We ran r2SCAN+rVV10 on SrPdSnSb [Cmcm] and found that its net spin moment is 0.00 μ_B/atom.
We ran r²SCAN on Y2SiSe [I4_1/amd] and found that its net spin moment is 0.00 μ_B/atom.